Calculated properties

Calculations on Al on Si's site next to Pt on Si's site in diamond cubic Si (space group Fd-3m) (charge 0, spin 1/2, about C1 symmetry, nucleus: Si with 4 Si at 2.34 to 2.35 Å, 6.12 Å from the atom with the most spin, mean of 2 alike) with HSE06 (remark: the isotropic part lacks core polarization) yield a smallest-magnitude principal value of the ²⁹Si hyperfine tensor of -15.3 MHz, a middle principal silicon-29 HFC value by magnitude of -16.2 MHz and a largest-magnitude principal value of the ²⁹Si hyperfine tensor of -30.5 MHz.

Calculations on a Si antisite on the C site (SiC) in 4H-silicon carbide (space group P6₃mc) (4H polytype, charge +1, spin 1/2, on the quasi-cubic site of C, about C1 symmetry, nucleus: Si with 4 Si at 2.16 to 2.22 Å, part of the defect and with the most spin) with HSE06 (remark: the isotropic part lacks core polarization) yield a smallest-magnitude principal value of the ²⁹Si hyperfine tensor of 40.2 MHz, a middle principal silicon-29 HFC value by magnitude of 42.8 MHz and a largest-magnitude principal value of the ²⁹Si hyperfine tensor of -88.5 MHz.

With HSE06, we obtain for a native Si interstitial (Siᵢ) in β-silicon nitride (charge -3, spin 1/2, about C3h symmetry, nucleus: Si with 4 N at 1.81 to 1.94 Å and 1 Si at 2.34 Å, 2.34 Å from the atom with the most spin, mean of 3 alike) (remark: the isotropic part lacks core polarization) a smallest-magnitude principal value of the ²⁹Si hyperfine tensor of 29.3 MHz, a middle principal silicon-29 HFC value by magnitude of 29.3 MHz and a largest-magnitude principal value of the ²⁹Si hyperfine tensor of 34.2 MHz.

Calculations on substitutional N on the O site adjacent to substitutional Mg on the Si site (NO–MgSi) in α-quartz silicon dioxide (charge 0, spin 1/2, about C1 symmetry, nucleus: Si with 4 O at 1.60 to 1.71 Å, 2.87 Å from the atom with the most spin) with HSE06 (remark: the isotropic part lacks core polarization) yield a smallest-magnitude principal value of the ²⁹Si hyperfine tensor of -1.48 MHz, a middle principal silicon-29 HFC value by magnitude of -1.94 MHz and a largest-magnitude principal value of the ²⁹Si hyperfine tensor of -7.99 MHz.